Simulation summary

ordered Ge0.125Si0.875 (Amm2, orthorhombic), at p = 6 GPa; GGA-PBEsol; calculated direct band gap: 0.407 eV
NiCo3Si4 (R3, rhombohedral); GGA-PBE; atomic volume: 11.0 Å^3/atom
Cd5SSe2Te2 (Imm2); GGA-PBEsol; harmonic mean of the directional hole effective masses: 0.134 mₑ
HfSnS2Se2, sheet; GGA-PBEsol (remark: doubtful); work function φ: 6.04 eV